First-principles data

Task: estimate the HSE result for a neutral vacant Ru site in TaRuCoZn in F-43m (pure-element reservoirs, 32-atom supercell) (remark: doubtful: it includes the strain energy of another functional's geometry).
Answer: defect formation energy 2.83 eV